Simulation summary

H/Si(110) (H-capped everywhere but the reacting site), band of the Si-H stretch of SiH bonded to three Si (mixed with the As-H stretch of AsH2 bonded to Ge; 2 modes per cell) at the reacting site after the step AsH3(g) → AsH2* + H* (at two bonded surface atoms (bare Ge and bare Ge)), 1.3 nm² cell by DFT-PBEsol (remark: the product may have lower forms) => average length of the bonds undergoing the stretching vibration 1.507 Å
the reaction ZnI* → Zn* + I* on Cu(111) by harmonic transition-state theory on rev-vdW-DF2 (remark: this method missed its lab check on barriers; no saddle was found on the path) => log10 k_b (s⁻¹ per site, unit coverages) at 300 °C 12.4
GaP, Pd-for-Ga substitution (Pd_Ga), net spin 2 μB at charge +1 and 3 μB at charge 0 by HISS (remark: the spin is unsure; such values missed their lab check) => Franck–Condon shift d_FC in charge state +1, from the geometry of charge state 0 0.12 eV, Huang–Rhys factor in charge state +1, starting from the geometry of charge state 0 6.0, accepting-mode phonon energy ħΩ for charge state +1, along the +1/0 configuration coordinate 18 meV, Franck–Condon shift d_FC in charge state 0, from the geometry of charge state +1 0.15 eV, Huang–Rhys factor in charge state 0, starting from the geometry of charge state +1 6.6, accepting-mode phonon energy ħΩ for charge state 0, along the +1/0 configuration coordinate 20 meV
Ir(cyclo[CH2CH2CHCHCH2CHCHCH])Cp adsorbed on Ir(100) by rev-vdW-DF2 (remark: an adsorbate's ring lies on the surface, and has nearly left its metal) => q_ads (Bader) -0.30 e, adsorption-induced work function shift Δφ for a surface area of 1.86 nm² per adsorbate -1.34 eV, highest adsorbate normal-mode frequency (harmonic approximation) 3043 cm⁻¹
Me-amd adsorbed on Ru(10-15) precovered with 17.7 Si per nm², 1.69 nm² cell, Me-amd: N,N'-dimethylacetamidinate by RPBE//rev-vdW-DF2 (remark: the same calculation in rev-vdW-DF2 missed its lab check on clean surfaces; the surface itself rearranges; the layer rearranges into a lower form than its reference; the layer is metastable) => formation energy referenced to gas-phase CH4, NH3 and H2 4.40 eV
the second transition state in the aqueous oxidation of the Si-Ge bond of SiH2(GeH3)-GeH3 (a cluster model of SiGe) by HO2⁻, 4 further explicit waters, etchant at 1 mol/L, multistep oxidation; at this point: Ge-O forms, Si-Ge breaks, O-O breaks and H transfer by B3LYP-D4/C-PCM => length of the Si–Ge bond to the leaving group 2.606 Å, imaginary frequency (absolute value) 345 cm⁻¹
clean RuAl(110), C atom (in C8H12Pt; bonded to H, 2 C and Pt) of reacted Pt(MeCp)Me3 (split into C8H12Pt (on Al and Ru), CH3 (on Al and Ru) and H (on Ru)), coverage 1.00 per nm² by PBEsol ΔSCF on r²SCAN+rVV10 geometries (remark: not checked against measurements; other products may be lower) => core-level C 1s binding-energy shift (relative to C bonded to H, 2 C and Pt in gaseous Pt(MeCp)Me3, a mean over 2 such atoms, after adding the adsorbate-free surface's work function) -1.45 eV
reaction SiH3N(CH3)2* → N(CH3)2* + SiH3* on Si-terminated C54-TiSi2(111) precovered with 8.8 CH3 per nm², 1.36 nm² cell by harmonic transition-state theory on optB88-vdW//rev-vdW-DF2 (remark: the same calculation in rev-vdW-DF2 missed its lab check on clean surfaces' barriers; the barrier may be far too high, as the path may not begin at the reactant's lowest pose; the surface itself rearranges; the layer rearranges into a higher form than its reference, and a lower one may exist; may include a further rebuilding of the surface; the barrier may be far too high, as the top wasn't joined to the reactant; no saddle, as the path falls straight to the products; may be too fast, as any rise to the separated fragments isn't counted) => log10 of the reactive sticking coefficient at 300 °C, neglecting site blocking by the layer -24.6
atomic H on the stepped Rh(211) surface, 1.4 H atoms/nm², most stable site by rev-vdW-DF2 => maximum displacement of the host atoms 0.02 Å, elastic energy of the host crystal 0.01 eV
monoclinic ZrO2 (space group P21/c), C in an interstitial position (C_i), net spin 1 μB at charge -1 and 0 μB at charge -2, in a metastable form at charge -2 by DFT (r2SCAN) (remark: one charge is never the lowest (negative U); such energies were too low in their lab check) => vertical emission energy for radiative electron capture at charge state -1 0.10 eV, vertical optical ionization energy, electron to the conduction band, initial charge state -2 2.29 eV
a-SiOₓ (x = 1.75, Si40O70 model), one He atom, at one cell's lowest site, centred 3.12 Å from the nearest atom of the undisturbed glass, closest contact He to O 3.12 Å, at rest by r²SCAN+rVV10 (remark: the glass is a bond-switching model; a structure isn't fully relaxed) => net charge on the He atom by Bader partitioning -0.01 e, max. atomic displ. (host atoms) 0.02 Å, host strain energy 0.00 eV
gas-phase protolysis MoO2(acac)2 + CH3CH(CH3)OH → MoO2(CH3CH(CH3)O)(acac) + Hacac, Hacac: acetylacetone (enol), acac: acetylacetonate by transition-state theory with Eckart tunneling on PBE0-D3(BJ)//ωB97X-D3(BJ) (remark: the same calculation in ωB97M-V missed its lab check on rates; overstated, as the saddle lies below the reactants) => log₁₀[k_∞(100 °C)/(cm³ molec⁻¹ s⁻¹)] -13.2, log₁₀[k_∞(200 °C)/(cm³ molec⁻¹ s⁻¹)] -13.8, log₁₀[k_∞(300 °C)/(cm³ molec⁻¹ s⁻¹)] -14.2, log₁₀[k_∞(400 °C)/(cm³ molec⁻¹ s⁻¹)] -14.4
bare tetragonal SrTiO3(001), TiO2-ended, ordered monolayer of the amine C6H7N (R-NH2 → RNH2*, R = phenyl) by rev-vdW-DF2 (remark: not checked against measurements; a small difference, which magnifies errors; at one density or more, not every molecule is bonded to the surface) => reaction energy per additional molecule as coverage goes from 3.30 to 4.95 nm⁻² (negative if favourable) -0.7 eV
a bilayer of boron phosphide on MoSSe (S-Mo-Se from the bottom) in AbA Ac stacking, sites lettered from the bottom, anions in capitals, strained to a common lattice by r²SCAN+rVV10 (remark: not checked against measurements) => E − E(AbA Ba) 27.44 meV per unit cell, perpendicular distance between facing atomic planes of neighbouring layers 3.864 Å, potential step (top vacuum minus bottom vacuum) 834.5 mV
gaseous SiCl3I, name: trichloroiodosilane by G0W0@ωB97X-D3(BJ)//ωB97X-D3(BJ) (remark: not checked against measurements) => binding energy of occupied level 9, counted from the highest, with levels of like energy grouped 21.9 eV, binding energy of occupied level 10, counted from the highest, with levels of like energy grouped 25.7 eV, binding energy of occupied level 11, counted from the highest, with levels of like energy grouped 26.8 eV
HfO2 (space group P42/nmc), Co on Hf's site by DD-RSH-CAM => closest cobalt–oxygen distance, charge state -2 2.07 Å, Co displacement from the ideal lattice site, charge state -2 0.02 Å, closest cobalt–oxygen distance, charge state -3 2.02 Å, Co displacement from the ideal lattice site, charge state -3 0.03 Å, closest cobalt–oxygen distance, charge state -4 2.04 Å, Co displacement from the ideal lattice site, charge state -4 1.20 Å
bare Co(0001) surface, surface Co atom (bonded to 9 Co, and to 2 C of the adsorbate; 0.2 Å above the adsorbate-free surface's top heavy atom) beside the adsorbed product of the step ZnEt2 → ZnEt* + Et*, coverage 1.19 per nm² by r²SCAN on r²SCAN+rVV10 geometries (remark: the product may have lower forms) => net Bader charge of the cobalt atom in the ground state 0.15 e, Bader atomic charge q(Co) in the core-hole final state, hole charge counted 0.03 e, local spin moment m_s(Co) in the ground state 1.79 μB, Co local spin moment in the core-ionized state 0.47 μB
theta-Al2O3, pair made of a Hf-for-Al substitution and a Mg-for-Al substitution (Hf_Al–Mg_Al), in its lowest form at each charge by hybrid DFT (HSE06) (remark: not checked against measurements) => Ω_rel for q = -1 with E_F at the valence-band maximum 17.2 Å³, V_rel (q = -1, E_F = CBM) 9.9 Å³
amorphous InZnO_x (In/Zn = 1/5), O atom (of a hydroxyl; neighbours Zn at 2.03 Å (which has 4 O), Zn at 2.13 Å (5 O), In at 2.19 Å (5 O); H at 1.011 Å; 1.01 Å from the defect) at interstitial H (charge -1; as a hydroxyl; nearest metals Zn at 2.5 Å, Zn at 2.6 Å, Zn at 2.6 Å, Zn at 2.7 Å and In at 2.7 Å) by DFT (r2SCAN) (remark: not checked against measurements; a learned potential made the glass; it may ionize in a larger cell; metals trap two of the electrons, and in HSE06 such forms are almost never as stable as charge +1; includes a lasting rearrangement of the glass; without the cell's charged background, about 0.2 eV higher per unit of positive charge; with the core hole its sign may differ) => initial-state O 1s core-level shift (CLS) from the mean O binding energy in the defect-free film 0.94 eV, ΔE_B(O 1s, initial state) with respect to the same site in the defect-free cell 0.74 eV
amorphous In-Ga oxide (In:Ga = 2:1), O atom (bonded to 3 In and 1 Ga at 1.90 to 2.35 Å), defect-free, quenched sample 4 by DFT (r2SCAN) (remark: such values missed their lab check; a learned potential made the glass) => oxygen-17 quadrupolar coupling C_Q -2.41 MHz, electric field gradient asymmetry parameter 0.81
bixbyite In2O3, pair made of a Ga-for-In substitution and a N-for-O substitution (Ga_In–N_O), charge +2, spin 1/2, on the In site with 6 O at a mean 2.19 Å, about C1 symmetry by DD-PBE0 on HSE06 geometries => total net spin on gallium atoms 0.00 electrons, total net spin on indium atoms 0.02 electrons, total net spin on nitrogen atoms 0.71 electrons, total net spin on oxygen atoms 0.27 electrons
GaAlAs2:S (P-4m2, [S] = 6.8×10²⁰ cm⁻³, 3.12% of As sites), ordered alloy, periodic array of neutral dopants, at the undoped r2SCAN lattice, no spin-orbit coupling by LAK on r²SCAN geometries (remark: not checked against measurements) => rms electron–impurity matrix element times supercell volume at momentum transfer 1.11 Å⁻¹, 0.00 eV from the band edge 100 eV Å³
wurtzite GaN (space group P63mc), As on N's site next to a vacancy of Ga, charge -3, atom: As with 3 Ga at 2.32 to 2.33 Å and 3 N at 2.88 to 2.92 Å, part of the defect by r²SCAN ΔSCF (remark: such values missed their lab check) => As 3d XPS chemical shift vs. As on the Ga site (q = +2) -6.74 eV, initial-state As 3d binding-energy shift with respect to the As_Ga defect with charge +2 -6.66 eV, final-state component of the As 3d CLS (vs. As_Ga with q = +2) -0.08 eV
alpha-quartz SiO2(0001) bearing 9.7 geminal silanol groups per square nanometer, Al atom (in C2H6Al; bonded to 2 C, and to 2 O of the surface) of the adsorbed product of the step O-H* + AlMe3 → O-AlMe2* + CH4, coverage 0.70 per nm² by r²SCAN ΔSCF on r²SCAN+rVV10 geometries (remark: not checked against measurements; the product may have lower forms) => XPS chemical shift of Al 2p3/2 with respect to Al bound to 3 C in gaseous trimethylaluminium -0.61 eV, initial state contribution to the Al 2p3/2 XPS shift relative to Al bonded to 3 C in trimethylaluminium vapour 0.15 eV, final-state part of the Al 2p3/2 CLS vs. Al bonded to 3 C in gas-phase trimethylaluminum -0.76 eV
4H-SiC, Cd-for-C substitution (Cd_C), 4H polytype, hexagonal (h) C site, neutral, 2 unpaired electrons by DFT (r2SCAN) => Cd off-site displacement Δr 0.08 Å
wurtzite AlN (space group P63mc), C on N's site next to Zr on Al's site, charge -1, spin 1/2, about Cs symmetry, nucleus: Zr with 4 N at 2.09 to 2.78 Å and 1 C at 2.14 Å, part of the defect and with the most spin by r²SCAN on HSE06 geometries (remark: hardly checked against measurements for such a metal; much of the isotropic part may be the PAW potential's error; the isotropic part is numerically unsure by about 3 MHz; the orbital term is left out, and may be large; the isotropic part lacks core polarization; in a test radical the isotropic part was over 25% off the all-electron value) => ⁹¹Zr isotropic hyperfine coupling constant 24.3 MHz
reaction of SiF2(OH)2 with H2O to form SiF(OH)3 and HF in the gas phase by CCSD(T)//ωB97X-D3(BJ) (remark: the same calculation in ωB97M-V missed its lab check on activation energies) => ΔH‡(298 K) relative to separated reactants on the singlet surface 96.2 kJ mol⁻¹
amorphous In-Ga-Zn oxide (In:Ga:Zn = 1:3:2), Ga atom (bonded to 5 O at 1.89 to 1.98 Å), defect-free, quenched sample 6 by DFT (r2SCAN) (remark: such values missed their lab check; a learned potential made the glass) => ⁷¹Ga NMR quadrupolar coupling parameter C_Q 14.6 MHz, electric field gradient asymmetry parameter 0.58
dissociation of adsorbed Ta(CH3)3Cl2 into adsorbed Ta(CH3)2Cl2 and CH3 on Si-terminated TaSi2(10-12) with 6.5 preadsorbed I atoms per nm², 1.53 nm² cell by harmonic transition-state theory on RPBE//rev-vdW-DF2 (remark: the surface itself rearranges; an adsorbed state may be short-lived; the layer rearranges into a higher form than its reference, and a lower one may exist; the search may have missed a lower arrangement of the layer; only an estimate, as no saddle converged; may be too fast, as any rise to the separated fragments isn't counted; the reactant is unbound in this method, so this means little) => log₁₀ of the forward rate constant k_f (s⁻¹) at 200 °C -19.8, log₁₀ of the forward rate constant k_f (s⁻¹) at 300 °C -14.6, log₁₀ of the forward rate constant k_f (s⁻¹) at 400 °C -11.0
ZrO2 (polar orthorhombic Pca2₁) doped with La on 6.25% of the cation sublattice and charge-balanced by vacancies on 1.56% of O sites, (111) film at -3% biaxial strain, one quasi-random Zr30La2O63 cell, uniform polarization reversal with oxygen crossing the cation planes, through Pbcm by DFT (r2SCAN) (remark: not checked against measurements) => switching barrier E_b 113.9 meV per formula unit, energy difference between the reversed and initial states at fixed dopant positions 17.1 meV per formula unit, c-axis spontaneous polarization, half the polarization change on switching 65.0 μC/cm2
amorphous InGaO_x (In/Ga = 1/5), nearest metal to an H on metal at interstitial H (charge -1) by HSE06 on r²SCAN geometries (remark: such values missed their lab check; a learned potential made the glass; some sites include a lasting rearrangement of the glass; most sites probably have a lower form) => magnitude of the ⁷¹Ga quadrupole coupling constant C_Q, averaged over 29 sites where the metal is Ga 23.4 MHz, min abs(C_Q) of ⁷¹Ga for 29 sites with Ga as that atom 6.7 MHz, magnitude of the strongest ⁷¹Ga NMR quadrupolar coupling C_Q among 29 such Ga sites 36.8 MHz, 1σ scatter in the magnitude of C_Q(⁷¹Ga) over 29 sites occupied by Ga 9.9 MHz, average absolute C_Q of ⁷¹Ga, 14 sites with 3 O and 1 H neighbours 26.1 MHz, average absolute C_Q of ⁷¹Ga, 11 sites with 4 O and 1 H neighbours 22.4 MHz
Ga-doped m-Hf0.75Zr0.25O2 (P21/c), 12.5 cat% Ga, with 3.12% compensating O vacancies, stress-free, one quasi-random Hf21Zr7Ga4O62 cell by DFT (LDA) (remark: not checked against measurements) => shortest axis of the pseudocubic unit cell 5.066 Å, intermediate axis length of the pseudocubic unit cell 5.087 Å, pseudocubic long-axis length 5.222 Å